First-principles data

Compound	Symmetry	Functional	Remark	Result
AsCuLiNa	Ama2, no. 40	PBEsol	-	elastic Debye temperature 282.1 K; highest zone-centre vibration of the computed cell 312.0 cm⁻¹
Ag2ClI	I-42d	PBEsol	-	elastic Debye temperature 101.0 K
FLi2NaTe	P4/mmm, no. 123	LDA	-	elastic Debye temperature 358.4 K
LaPt2ScZr	F222, no. 22	PBEsol	-	elastic Debye temperature 204.6 K
MgMnO6Sc2	R-3, no. 148	PBEsol	-	elastic Debye temperature 676.1 K
BaAuSbTe3	P21/m	PBEsol	-	elastic Debye temperature 165.4 K
Au2Br4KRb5	C2/m, no. 12	r2SCAN	-	elastic Debye temperature 124.5 K
GeO8SiSnZr	I-4m2, no. 119	SevenNet-0 (machine-learned potential)	-	elastic Debye temperature 574.0 K
Ca2Ni9Sr	R-3m, no. 166	SevenNet-l3i5 (machine-learned potential)	-	elastic Debye temperature 357.1 K
HfZrAg2	Cmm2	r2SCAN	-	elastic Debye temperature 281.3 K
Ge3Pd4Pt2	Amm2, no. 38	PET-OMat-S (machine-learned potential)	-	elastic Debye temperature 230.1 K
BiPSc2	R-3m, no. 166	PBEsol	-	elastic Debye temperature 242.4 K
cadmium metaniobate	C2/m, no. 12	MACE-MPA-0 (machine-learned potential)	-	elastic Debye temperature 388.7 K
Ba2CaLaTe4	P2/m, no. 10	r2SCAN	-	elastic Debye temperature 201.3 K
B2CoFeLa	I-4m2, no. 119	PBEsol	doubtful: it relaxed to a cell whose proportions differ from the given one's by over 8%	elastic Debye temperature 468.9 K; elastic constant C11 308.9 GPa; elastic constant C12 82.59 GPa; elastic constant C13 81.27 GPa; elastic constant C33 198.5 GPa; elastic constant C44 52.32 GPa
Pb5STe4	Immm	SevenNet-l3i5 (machine-learned potential)	-	elastic Debye temperature 166.1 K
Ba2MnSi3	Fmmm, no. 69	SevenNet-0 (machine-learned potential)	-	elastic Debye temperature 244.2 K
Mg4NiSc5	P4/mmm, no. 123	PBEsol	-	elastic Debye temperature 358.9 K
BaCuGa2	Cmcm	PBEsol	-	elastic Debye temperature 243.8 K
Ba3In2O4S2	I4/mmm, no. 139	PBEsol	-	elastic Debye temperature 293.8 K
CoNi2Ta	I-4m2, no. 119	PBEsol	-	elastic Debye temperature 424.0 K
AgCaLaPd	Pm, no. 6	PBEsol	-	elastic Debye temperature 202.3 K
AgAu2Zn	P4/mmm, no. 123	PBEsol	-	elastic Debye temperature 173.7 K
titanium monosilicide	C2/c, no. 15	PBEsol	-	elastic Debye temperature 645.0 K
Ga4Mn5Zn	P4/mmm, no. 123	PBEsol	-	elastic Debye temperature 440.6 K
YbPd2Pt	P4/mmm	r2SCAN	doubtful	elastic Debye temperature 255.4 K
Ta3W2Mo	P2/m	PBEsol	-	elastic Debye temperature 306.3 K
As4La5P	Immm, no. 71	PBEsol	-	elastic Debye temperature 289.1 K
GeMgP4SiZn	I-4, no. 82	PET-OMat-S (machine-learned potential)	-	elastic Debye temperature 433.2 K
AuPdYZn5	C2/m, no. 12	PET-MAD-S 1.6 (machine-learned potential)	-	elastic Debye temperature 200.1 K
GeKRbZn	Amm2, no. 38	PBEsol	-	elastic Debye temperature 159.5 K
Ti5Mn3In	Imm2	MACE-MPA-0 (machine-learned potential)	-	elastic Debye temperature 394.7 K